Calculated properties

crystal	space group	case	method	remark	ideal tensile strength (first maximum of the true stress) [GPa]	engineering tensile strain at peak stress [%]	relative change in theoretical tensile strength σ_th vs. the pure host [%]
Mo	Im-3m	periodically ordered alloy containing 1 Ag_Mo per 16 Mo lattice sites, uncharged Mo15Ag ordered cell, symmetry Pm-3m, pulled along [100] under uniaxial stress	RPBE	not checked against measurements; earlier instabilities weren't tested	19.8	11.2	-27.8
TiN	Fm-3m	ordered alloy with S on 1 of 8 N sites, neutral Ti8N7S cell of symmetry Fm-3m, in tension along [100], other stresses relaxed	RPBE	not checked against measurements; earlier instabilities weren't tested; the pure host has one before its peak	24.4	15	-7.8